Within RPBE//rev-vdW-DF2, the formation of Al(CH$_3$CH(CH$_2$)CH$_3$)2* and Me-amd* from Al(CH$_3$CH(CH$_2$)CH$_3$)2(Me-amd)* on a RuAl(110) slab terminated by aluminum and ruthenium (Me-amd: N,N'-dimethylacetamidinate) (remark: the reactant is unbound in this method, so this means little) is found to have a forward activation barrier from the adsorbed reactant of 0.20 eV.
the reaction Ti(cyclo[CCHCHCHCHCH])(C6H6)* → Ti(C6H6)* + cyclo[CCHCHCHCHCH]* on Si/Ti-terminated C54-TiSi2(131) (axes a < b < c) was studied in RPBE//rev-vdW-DF2, where its forward activation barrier from the adsorbed reactant equals 0.69 eV.
the reaction Ni(CH3N(CH2)CH2CH2N(CH3)CH3)* → Ni* + CH3N(CH2)CH2CH2N(CH3)CH3* on Al-terminated Ni2Al3(10-11) was studied in optB88-vdW//rev-vdW-DF2 (remark: the same calculation in rev-vdW-DF2 missed its lab check; the surface itself rearranges), where its forward activation barrier from the adsorbed reactant equals 1.13 eV.
Within optB88-vdW//rev-vdW-DF2, *HCOOH → *COOH + *H on C$_6$H$_6$*-precovered Mo(321), 1.2 C$_6$H$_6$* nm⁻² (1.67 nm² surface supercell) (remark: the same calculation in rev-vdW-DF2 missed its lab check on clean surfaces' barriers) is found to have a forward activation barrier from the adsorbed reactant of 0.36 eV and a reverse reaction barrier with respect to separately adsorbed products of 0.97 eV.
Within optB88-vdW//rev-vdW-DF2, the reaction AlH2(Me-amd)* → AlH(Me-amd)* + H* on Co(0001) (Me-amd: N,N'-dimethylacetamidinate) (remark: the same calculation in rev-vdW-DF2 missed its lab check; the barrier may be too low, as DFT didn't follow the whole path) is found to have a forward activation barrier from the adsorbed reactant of 0.18 eV and a transition-state level on the energy profile, with the gas-phase reactant as zero of -2.10 eV.
the reaction Ti(Cp)* → Ti(cyclo[CCHCHCHCH])* + H* on Si/Ti-terminated Ti5Si3(0001) was studied in optB88-vdW//rev-vdW-DF2 (remark: the same calculation in rev-vdW-DF2 missed its lab check), where its forward activation barrier from the adsorbed reactant equals 0.88 eV.
Within r2SCAN+rVV10//rev-vdW-DF2, the reaction Ru(cymene)(chd)* → Ru(cymene)* + chd* on Ru(10-15) precovered with 11.8 H per nm² (1.69 nm² cell, chd: 1,3-cyclohexadiene, cymene: p-cymene) (remark: the same calculation in rev-vdW-DF2 missed its lab check on clean surfaces' barriers; an adsorbate's ring lies on the surface, and has nearly left its metal; an adsorbed state may be short-lived; it may split as it lands; the barrier may be far too high, as the path may not begin at the reactant's lowest pose) is found to have a forward activation barrier from the adsorbed reactant of 0.29 eV.
the reaction Rh(C2H4)2(acac)* → Rh(C2H4)2* + acac* on Rh(211) precovered with 7.9 NH per nm² (1.78 nm² cell, acac: acetylacetonate) was studied in optB88-vdW//rev-vdW-DF2 (remark: the same calculation in rev-vdW-DF2 missed its lab check on clean surfaces' barriers), where its forward activation barrier from the adsorbed reactant equals 1.84 eV and its transition-state level on the energy profile, with the gas-phase reactant as zero equals 0.39 eV.
the step HI* → H* + I* on the Si-terminated TaSi$_2$(10$\bar{1}$2) surface with a Si precoverage of 7.9 nm⁻² (1.53 nm² surface supercell) was studied in r2SCAN+rVV10//rev-vdW-DF2 (remark: the same calculation in rev-vdW-DF2 missed its lab check on clean surfaces' barriers), where its forward activation barrier from the adsorbed reactant equals 0.09 eV, its transition-state level on the energy profile, with the gas-phase reactant as zero equals -0.28 eV and its transition-state destabilization relative to the clean surface, both energies referenced to the gas (positive = less stable) equals 0.02 eV.
Ir(acac)(CO)$_2$* → Ir(CH$_3$C(O)CC(CH$_3$)O)(CO)$_2$* + H* on Ir(211) with an Al precoverage of 4.4 per nm² (1.82 nm² cell, acac: acetylacetonate) was studied in r2SCAN+rVV10//rev-vdW-DF2 (remark: the same calculation in rev-vdW-DF2 missed its lab check on clean surfaces' barriers; an adsorbed state may be short-lived; only an estimate, as no saddle converged), where its forward activation barrier from the adsorbed reactant equals 0.03 eV.
Within RPBE//rev-vdW-DF2, Si$_2$Cl$_6$(ads) → SiCl$_2$SiCl$_3$(ads) + Cl(ads) on MoSi$_2$(112) (tetragonal, Si termination, I precoverage 4.8 nm⁻²) (1.24 nm² surface supercell) (remark: the barrier may be too high, as the path starts above the reactants' lowest state; the surface itself rearranges; the layer rearranges into a higher form than its reference, and a lower one may exist; the reactant is unbound in this method, so this means little) is found to have a forward activation barrier from the adsorbed reactant of 3.65 eV.
Within RPBE//rev-vdW-DF2, the elementary step Hf(NH$_2$)I* → HfI* + NH$_2$* on HfN(100) with mixed Hf/N termination is found to have a forward activation barrier from the adsorbed reactant of 1.57 eV.
the reaction CH3CC* → CH2CC* + H* on Al-terminated NiAl(100) was studied in RPBE//rev-vdW-DF2, where its forward activation barrier from the adsorbed reactant equals 1.33 eV.
AlCl3* → AlCl2* + Cl* on Al3Ta(110), Al-terminated, 8.6 CH3O nm⁻² precoverage (surface cell area 1.4 nm²) was studied in RPBE//rev-vdW-DF2 (remark: the surface itself rearranges; the layer rearranges into a lower form than its reference; it may split as it lands; the saddle has no imaginary mode on a rigid slab; counts from the reactant's rearranged layer; the top may be too high, as its layer is in a higher form than the reactant's; the reactant is unbound in this method, so this means little), where its forward activation barrier from the adsorbed reactant equals 3.36 eV.
Within RPBE//rev-vdW-DF2, the reaction Ni(CH2CHCH2)2* → Ni(CH2CHCH2)(CH2CHCH)* + H* on Ni-terminated δ-Ni2Si(100) (axes b < a < c) precovered with 5.7 Cl per nm² (1.05 nm² cell) (remark: the reactant is unbound in this method, so this means little) is found to have a forward activation barrier from the adsorbed reactant of 1.19 eV.
Within r2SCAN+rVV10//rev-vdW-DF2, the reaction cyclo[CH(Si)CHCHCHCH]* → (Cp)* + Si* on Si-terminated Mo5Si3(110) (remark: the same calculation in rev-vdW-DF2 missed its lab check) is found to have a forward activation barrier from the adsorbed reactant of 0.93 eV.